Simulation summary

[HSE06-D3(BJ)//r2SCAN+rVV10] (2×1)-reconstructed Si(100) surface with each dimer atom capped by a single F, etch step (*Si)2(*SiF)Si• + CH3Cl(g) → (*Si)2(*SiF)SiCl + CH3(g) (the dangling bond taking Cl from CH3Cl), 1.18 nm² cell (remark: its k-points omit Γ, so the gap may be too wide): calculated Eg of the thin slab before reaction, surface states included = 1.44 eV, energy of the highest occupied state of the initial slab, referenced to vacuum = -6.73 eV, energy of the lowest unoccupied state of the initial slab, referenced to vacuum = -5.29 eV, calculated gap between the highest occupied and lowest unoccupied levels of the thin slab at the TS, including surface states = 1.01 eV, calculated thin-slab band gap including surface states after the reaction step and removal of any gaseous product = 1.89 eV, vacuum-referenced energy of the slab's highest occupied state after reaction and desorption of any volatile product = -7.04 eV
[HSE06-D3(BJ)//r2SCAN+rVV10] β-Si3N4(0001) terminated with 6.0 NH2 and 6.0 NH groups per nm², reaction N-H* + SiH2I2 → N-SiHI2* + H2 (first ligand exchange), 1.50 nm² cell: calculated thin-slab Eg including surface states prior to reaction = 4.14 eV, energy of the slab's highest occupied state with respect to vacuum prior to reaction = -4.87 eV, E_LUMO of the slab vs. vacuum (before the step) = -0.73 eV, calculated gap between the highest occupied and lowest unoccupied levels of the thin slab at the transition state (surface states included) = 3.69 eV, calculated thin-slab band gap including surface states after the reaction and removal of any gaseous product = 3.86 eV, E_HOMO − E_vac of the slab after the reaction step with any gaseous product removed = -5.53 eV
[r2SCAN+rVV10] clean InP(110) surface, reaction GaCl(g) → GaCl* (adsorption of a growth species), 1.47 nm² cell (remark: its k-points omit Γ, so the gap may be too wide): calculated gap of the thin slab with its surface states (before adsorption) = 1.96 eV, calculated gap of the thin slab with its surface states (with the molecule adsorbed) = 1.87 eV
[HSE06-D3(BJ)//r2SCAN+rVV10] α-quartz SiO2(0001) with 9.7 × 10¹⁴ F atoms/cm², etch step (*O)2SiF2 + CHF3(g) → (*O)SiF3 + *OCHF2 (CHF3 breaking the Si-O back bond), 1.44 nm² cell (remark: one edge is a state of the slab's back): calculated Eg of the thin slab before reaction, surface states included = 7.75 eV, energy of the highest occupied state of the initial slab, referenced to vacuum = -10.33 eV, energy of the lowest unoccupied state of the initial slab, referenced to vacuum = -2.58 eV, calculated gap between the highest occupied and lowest unoccupied levels of the thin slab at the TS, including surface states = 4.31 eV, calculated energy gap Eg of the thin slab with its surface states after reaction, before product desorption = 7.74 eV
[HSE06-D3(BJ)//r2SCAN+rVV10] AlN(10-10), with one NH2 on each top Al and one H on each top N, reaction N-AlEt2* + H → N-AlEt(CH2CH2)* + H2 (hydrogen abstraction by a radical; following N-H* + AlEt3 → N-AlEt2* + C2H6; the grafted Al is bonded to one N and one NH2 of the surface), 0.93 nm² cell: calculated thin-slab Eg including surface states prior to reaction = 4.92 eV, energy of the slab's highest occupied state with respect to vacuum prior to reaction = -6.21 eV, E_LUMO of the slab vs. vacuum (before the step) = -1.29 eV, calculated gap between the highest occupied and lowest unoccupied levels of the thin slab at the transition state (surface states included) = 2.97 eV, calculated thin-slab band gap including surface states after the reaction and removal of any gaseous product = 3.06 eV, E_HOMO − E_vac of the slab after the reaction step with any gaseous product removed = -4.47 eV
[HSE06-D3(BJ)//r2SCAN+rVV10] (2×1)-reconstructed Ge(100) surface with each dimer atom capped by a single Br, etch step (*Ge)2GeBr2 + HF(g) → (*Ge)GeBr2F + *GeH (HF breaking the Ge-Ge back bond; once the site has reacted with 1 Br2), 1.28 nm² cell (remark: includes the strain of a crowded layer; its k-points omit Γ, so the gap may be too wide): calculated Eg of the thin slab before reaction, surface states included = 1.42 eV, energy of the highest occupied state of the initial slab, referenced to vacuum = -6.21 eV, energy of the lowest unoccupied state of the initial slab, referenced to vacuum = -4.79 eV
[r2SCAN+rVV10] (100) surface of Si0.5Ge0.5 in the 2×1 reconstruction with one H at each end of every dimer, etch step (*GeH)(*Si)2Si(OH) + H2O(g) → (*Si)2Si(OH)2 + *GeH2 (H2O breaking the Si-Ge dimer bond), at the Si that starts bonded to O at 1.66, Si at 2.35, Si at 2.36 and Ge at 2.47 Å, whose 2.47 Å bond breaks, 1.22 nm² cell (remark: its k-points omit Γ, so the gap may be too wide; one random arrangement of the alloy): calculated Eg of the thin slab before reaction, surface states included = 1.62 eV, calculated gap between the highest occupied and lowest unoccupied levels of the thin slab at the TS, including surface states = 1.61 eV, calculated energy gap Eg of the thin slab with its surface states after reaction, before product desorption = 1.72 eV
[HSE06-D3(BJ)//r2SCAN+rVV10] a-Si2N2O with coverages of 1.7 nm⁻² for NH2, 3.4 nm⁻² for OH and 3.4 nm⁻² for NH, etch step (*NH)2(*O)SiF + HF(g) + HF(g) → (*NH)(*O)SiF2 + *NH2 + HF(g) (HF breaking the Si-N back bond, with a second HF as the proton's relay), at the Si that starts bonded to F at 1.59, O at 1.64, N at 1.69 and N at 1.71 Å, whose 1.71 Å bond breaks, 1.18 nm² cell (remark: one patch of a glass that a learned potential made; one site of one small amorphous model; the saddle covers only a later part of the step; the saddle covers only part of the step; the surface is metastable, as it has a lower form): calculated gap between the highest occupied and lowest unoccupied levels of the thin slab at the TS, including surface states = 5.22 eV